Computed values

With GGA-PBE, we obtain for Nb₂TaCP₂ (space group Cm, No. 8) a density of states within about 0.2 eV of the Fermi level of 0.617 states/eV per atom.